DFT results

Compound, Case, Functional, Remark, Copper 2p3/2 electron binding energy below the Fermi level after calibration against a single experimental peak [eV], Cu 2p3/2 CLS relative to the substrate component [eV]
adsorbate-free Cu (111) facet, "surface Cu atom (bonded to 9 Cu, and to Cl of the adsorbate; 0.1 Å above the adsorbate-free surface's top heavy atom; one of 4 alike) beside reacted Al2Cl6 (split into Al2Cl5 (on Cu) and Cl (on Cu)), coverage 1.14 per nm²", PBEsol ΔSCF on r2SCAN+rVV10 geometries, "its lab check passed, but had no case like this; other products may be lower", 932.55, -0.26